{"formula": "Cd₂SSe", "sg": "P3m1, #156", "xc": "Stillinger-Weber (force field)", "V/N [Å3/atom]": 26.2}
{"formula": "Hg2SSe", "sg": "P3m1", "xc": "Stillinger-Weber (force field)", "V/N [Å3/atom]": 26.6}